Calculated properties

optB88-vdW//rev-vdW-DF2 run on Ti(CH2)(CH3)Cp2 adsorbed on N/Ti-terminated TiN(100) (remark: the same calculation in rev-vdW-DF2 missed its lab check) finished: reaction energy of formation from solid titanium, gaseous CH₄ and gaseous H₂ = 10.90 eV
PBEsol run on Au_3 cluster on α-cristobalite SiO₂(101) with 4.9 single silanols per nm², minimum-energy configuration found, non-reacted with the surface (remark: the same calculation in r2SCAN+rVV10 missed its lab check; may include a change of the surface itself) finished: detachment energy of one atom to an isolated adatom = 1.09 eV
scalar-relativistic Hartree-Fock run on isolated system of two neutral rhenium atoms, lowest state found, E(AB) − E(A) − E(B) (remark: not checked against measurements; lacks spin-orbit coupling, which matters here) finished: E_int at R = 1.1 Å = 170.4 eV, E_int at R = 1.2 Å = 104.4 eV, E_int at R = 1.3 Å = 64.63 eV, E_int at R = 1.4 Å = 39.91 eV, E_int at R = 1.5 Å = 25.14 eV, E_int at R = 1.6 Å = 16.34 eV
rev-vdW-DF2 run on Mo((CH3)3CN)2(CH3NCH2)(N(CH3)2) adsorbed on Mo(111) finished: shortest adsorbate-surface Mo-Mo bond length = 2.75 Å, d_min(C–Mo), adsorbate C to surface Mo = 2.25 Å, d_min(N–Mo), adsorbate N to surface Mo = 2.09 Å, d_min(H–Mo), adsorbate H to surface Mo = 2.10 Å, maximum Mo–N bond distance in the adsorbate = 2.33 Å, maximum C–N bond distance in the adsorbate = 1.51 Å
optB88-vdW//rev-vdW-DF2 run on Al(CH₃)₂Cl/IrAl(110) with mixed Al/Ir termination (remark: the same calculation in rev-vdW-DF2 missed its lab check on binding energies) finished: ΔG_ads (harmonic approximation, 200 °C, 10 Pa) = -0.42 eV, ΔG_ads (harmonic approximation, 300 °C, 10 Pa) = -0.14 eV, ΔG_ads (harmonic approximation, 400 °C, 10 Pa) = 0.15 eV
HSE06 run on molybdenite (molybdenum disulfide) [P6₃/mmc], (C_{S}–Cl_{S}) defect complex, 2H polytype, at the measured lattice, charge -1, C3v symmetry, local vibrational mode: the highest of 2, 2-fold degenerate finished: harm. freq. = 651 1/cm
r²SCAN-D4//ωB97X-D3(BJ) run on gas-phase dissociative ionization e⁻ + MoCpH(CO) → MoH(CO) + Cp⁺ + 2 e⁻ (remark: not checked against measurements) finished: thermochemical threshold E_th(0 K) = 12.02 eV
RPBE//rev-vdW-DF2 run on CH₃CH₂CH₂CH/Al₃Sc(111) with mixed Al/Sc termination (remark: the same calculation in rev-vdW-DF2 missed its lab check) finished: formation energy referenced to gas-phase CH₄ and H₂ = 3.38 eV
PBEsol run on a 5-atom Fe cluster on bare monoclinic HfO2(-111), lowest form found, unreacted with the surface (remark: the same calculation in r2SCAN+rVV10 missed its lab check; rests on an intact structure that is metastable against reacting with the surface) finished: binding energy per atom relative to isolated adatoms (positive = bound) = 1.70 eV, detachment energy of one atom to an isolated adatom = 2.36 eV
HSE06 (relaxed in HSE06) run on interstitial O in amorphous InGaZnO4 of low density (5.24 g/cm³), at a site where it rests at charge 0 as a peroxide ion, with O bonded to Ga at 1.93 Å, Zn at 2.25 Å, In at 2.48 Å, and O bonded to Zn at 2.11 Å, In at 2.15 Å, Zn at 2.38 Å, Fermi level at the conduction band minimum, against ½O2 (remark: a learned potential made the glass; not checked against measurements, and a related check on crystals missed; one site in one model) finished: defect formation energy, q = 0 = 0.73 eV, defect formation energy, q = -2 = -1.66 eV
r2SCAN run on interstitial O near the a-HfO₂/a-InGaZn₄O₇ interface, distance to interface 1 = 4.3 Å, in a-HfO₂, local coordination 2 Hf + 1 O at q = +2, 3 Hf at q = -2 (remark: one site in one model; a metastable level in HSE06; the glass itself may hold the carrier; not converged with the cell's size; the same calculation in HSE06 missed its lab check) finished: ε(-1/-2) − E_VBM, a-InGaZn₄O₇ = 0.69 eV
r²SCAN+rVV10 run on aniline adsorbed on bare NiSi(010), in the setting Pnma, whose b is the shortest axis, coverage 0.89 per nm², intact (remark: the thin slab distorts; the surface is metastable, as it has a lower form) finished: energy cost of deforming the surface to its adsorbed geometry = 0.48 eV, energy cost of distorting the adsorbate from its free geometry to its adsorbed geometry = 3.01 eV, adsorbate-surface interaction energy E_int at the adsorbed geometry = -5.78 eV, non-local dispersion part of the adsorption energy = -0.65 eV